Computed values

CaTiO3 (R3m) | GGA-PBE (remark: doubtful) | c lattice constant 6.853 Å
AuAgBr2 (R3m, rhombohedral) | GGA-PBEsol (remark: doubtful) | c lattice constant 20.54 Å
GeS (R3m) | GGA-PBE (remark: doubtful) | c lattice constant 10.02 Å
InBN2 (P-6m2, hexagonal) | r2SCAN+rVV10 (remark: doubtful: two programs disagree under rev-vdW-DF2) | c lattice constant 6.654 Å